Calculated properties

amorphous InGaZnO4, In atom (bonded to 5 O and 1 H; to 6 O without the defect; 2.18 Å from the defect) at an O vacancy holding one H (charge +1; as H on metal; the missing O was bonded to 2 In and 1 Ga; nearest metals Ga at 1.8 Å, In at 2.2 Å, In at 3.0 Å, Ga at 3.7 Å and Ga at 3.7 Å); LAK on r²SCAN geometries (remark: such values missed their lab check, which had only other elements; a learned potential made the glass); quadrupole coupling constant C_Q of ¹¹⁵In -315 MHz